First-principles data

Formula & Symmetry & System & Theory & Result \\
\hline
hexagonal Pt$_{2}$Si$_{3}$ & No. 194 & Pb incorporated on the Pt sublattice ($\mathrm{Pb_{Pt}}$), 6.25% Pb & HSE06 & density of states within about 0.4 eV of the Fermi level 0.208 states/eV per atom \\
hexagonal potassium dichloroiodate & No. 194 & (11-20) surface, 5.0 Å film & PBEsol & ionization energy 6.30 eV \\
AlPSe3 & R3 & - & LDA & electron effective mass 0.28 electron masses \\
cubic Ti$_{7}$Al & No. 225 & - & BEEF-vdW & density of states within about 0.4 eV of the Fermi level 1.522 states/eV per atom \\